DFT-PBEsol run on BiCuSeTe (R3m) finished: ΔH_f = 0.00 eV atom⁻¹
DFT-PBE run on Pd2GeSi (P21/m), +2.25% (010) biaxial strain finished: computed VBM–CBM gap = 0.00 eV